Simulation summary

Q: What does r2SCAN give for the (11-20) surface of TiNiGa in P-62m (ending in Ni (out of 3 Ni) over 2 Ga)?
A: The vacuum work function is 4.51 eV.